DFT results

Within r²SCAN, an O atom (bonded to 3 In; 3.29 Å from the defect) at an O vacancy holding two H (charge 0; as two H on metals; the missing O was bonded to 2 In and 1 Ga; nearest metals Ga at 1.8 Å, In at 2.1 Å, In at 2.5 Å, Ga at 3.0 Å and Zn at 3.0 Å) in amorphous multicomponent oxide with In, Ga and Zn cations in a mole ratio of 2:3:1 (remark: not checked against measurements; a learned potential made the glass; with the core hole its sign may differ) is found to have an initial-state O 1s binding-energy shift (relative to its element's mean in the defect-free film) of -0.46 eV and an initial-state O 1s binding-energy shift (relative to the same atom without the defect) of -0.06 eV.
Within r²SCAN, an O atom (bonded to 3 Ga; 2.60 Å from the defect) at interstitial H (charge -1; as a hydroxyl; nearest metals Ga at 2.4 Å, Ga at 2.5 Å, Ga at 2.6 Å, Ga at 3.1 Å and Ga at 3.2 Å) in amorphous oxide of Ga and Zn in the atomic ratio 5:1 (remark: not checked against measurements; a learned potential made the glass; metals trap two of the electrons; includes a lasting rearrangement of the glass; without the cell's charged background, about 0.2 eV higher per unit of positive charge; with the core hole its sign may differ) is found to have an initial-state O 1s binding-energy shift (relative to its element's mean in the defect-free film) of 0.44 eV and an initial-state O 1s binding-energy shift (relative to the same atom without the defect) of 0.20 eV.
An O atom (bonded to 3 In; 3.81 Å from the defect) at an O vacancy holding one H (charge +1; as H on metal; the missing O was bonded to 3 In and 1 Zn; nearest metals In at 1.8 Å, In at 2.0 Å, Zn at 2.2 Å, In at 2.4 Å and In at 3.4 Å) in amorphous oxide of In and Zn in the atomic ratio 5:1 was studied in r²SCAN (remark: not checked against measurements; a learned potential made the glass; includes a lasting rearrangement of the glass; without the cell's charged background, about 0.2 eV higher per unit of positive charge; with the core hole its sign may differ), where its initial-state O 1s binding-energy shift (relative to its element's mean in the defect-free film) equals -0.41 eV and its initial-state O 1s binding-energy shift (relative to the same atom without the defect) equals -0.01 eV.
Within r²SCAN, an O atom (bonded to 2 In and 2 Zn; 3.29 Å from the defect) at an O vacancy (charge 0; the missing O was bonded to 2 In and 2 Zn; nearest metals In at 1.6 Å, In at 1.9 Å, Zn at 2.3 Å, Zn at 2.7 Å and Zn at 2.9 Å) in amorphous multicomponent oxide with In, Ga and Zn cations in a mole ratio of 5:1:6 (remark: not checked against measurements; a learned potential made the glass; with the core hole its sign may differ) is found to have an initial-state O 1s binding-energy shift (relative to its element's mean in the defect-free film) of 0.30 eV and an initial-state O 1s binding-energy shift (relative to the same atom without the defect) of 0.13 eV.